DFT results

Pb2Bi2Te5 in P-3m1, trigonal was studied in r²SCAN+rVV10, where its theoretical density equals 7.70 g/cm³, its E_hull (compound itself excluded from the hull) equals 68 meV per atom, its cohesive energy (E_coh) equals 2.95 eV/atom and its density of states at the Fermi energy equals 0.07 per eV per atom. As measured, Pb2Bi2Te5 (Pb2Bi2Se5 type, P-3m1) has a density of 8.1 g/cm³ (film, from lattice parameters, electron diffraction).
Within r²SCAN, SrY2PO2N3 in Fmm2 is found to have a theoretical density of 5.46 g/cm³, an E_hull (compound itself excluded from the hull) of 26 meV per atom and a cohesive energy (E_coh) of 5.98 eV/atom.